Hf2SnSiO8 (space group I-4m2) by HSE03 (remark: doubtful: it includes the strain energy of another functional's geometry) -> energy relative to the composition-weighted average of HfSiO4 and HfSnO4 in their I41/amd forms 32.34 meV atom⁻¹